SnTiHf2S8 [C2/m], two-dimensional crystal, 2-layer-thick film by HISS -> theoretical direct band gap 1.975 eV, orientationally averaged effective hole mass (harmonic average) 0.404 m_e